trigonal KAgZrF$_6$ in P312, H$_{\mathrm{i}}^{0}$, 27 atoms per supercell, pure elements as reference; r2SCAN meta-GGA; formation energy: 1.22 eV
orthorhombic VTe$_4$ in Cccm, Vac$_{\mathrm{Te}}^{0}$, 30-atom simulation cell, V-rich chemical potentials; r2SCAN meta-GGA; formation energy: -1.11 eV
WPt5 in R32, neutral Pt vacancy (next to 10 Pt and 2 W), 24-atom cell, W-rich; r2SCAN meta-GGA; formation energy: 0.89 eV
monoclinic Au$_4$Cu in C2/m, H$_{\mathrm{i}}^{0}$, 30-atom simulation cell, Au-rich chemical potentials; DFT-LDA (remark: doubtful: it includes the strain energy of another functional's geometry); formation energy: 0.17 eV
tetragonal La$_2$Pd$_3$AgGe$_4$ in P-4m2, Ge$_{\mathrm{Pd}}^{0}$ (5-fold site), 30 atoms per supercell, pure elements as reference; r2SCAN+SOC (remark: doubtful: it includes the strain energy of another functional's geometry); formation energy: 1.06 eV
triclinic Ta$_2$Sn$_3$Se$_{10}$ in P-1, V$_{\mathrm{Se}}^{0}$ (site 2 of 5), 30 atoms per supercell, pure elements as reference; r2SCAN+D3(BJ); formation energy: 2.13 eV
monoclinic Tl$_2$PbZrS$_4$ in C2/c, H$_{\mathrm{i}}^{0}$, 32 atoms per supercell, pure elements as reference; r2SCAN meta-GGA; formation energy: 1.74 eV
orthorhombic RhPt$_2$Zn in Cmmm, V$_{\mathrm{Pt}}^{0}$, 32 atoms per supercell, pure elements as reference; BEEF-vdW (remark: doubtful: it includes the strain energy of another functional's geometry); formation energy: 1.43 eV